Within PBEsol, Ag₂CuSbTe₄ [No. 121] is found to have a mean density of states in a window of roughly ±0.2 eV centred on EF of 0.436 states/eV per atom.